At the PBEsol level, a freestanding sheet of ferrous selenide (remark: doubtful) shows a unit cell dimension a of 3.624 Å, a ⟨dNN⟩ of 2.285 Å and a separation of the outermost nuclei along the surface normal of 2.785 Å.

At the r²SCAN level, TiNb3CN3 (space group P4/mmm, tetragonal) (-2% biaxial strain in the (001) plane) shows a unit cell dimension a of 4.304 Å, a lattice parameter c of 4.440 Å, a density ρ of 7.684 g/cm^3, a ⟨dNN⟩ of 2.152 Å, a smallest first-neighbour distance of niobium of 2.152 Å and a d_max from Nb to its first coordination shell of 2.220 Å.

According to PBE, Y3TlZnP4 (space group P-43m, cubic) (+0.8% uniaxial strain along [111]) has a unit cell dimension a of 6.482 Å, a density ρ of 4.027 g/cm^3, a ⟨dNN⟩ of 2.638 Å, a smallest first-neighbour distance of zinc of 2.495 Å, a d_max from Zn to its first coordination shell of 2.497 Å and an average Poisson strain of -0.335 %.

At the r²SCAN level, Y3Sc3FeSb2 (space group Amm2, orthorhombic) (+2% uniaxial strain along [010]) shows a unit cell dimension a of 4.046 Å, a lattice parameter b of 13.91 Å, a lattice parameter c of 7.895 Å, a density ρ of 5.240 g/cm^3, a ⟨dNN⟩ of 2.883 Å and a smallest first-neighbour distance of iron of 2.647 Å.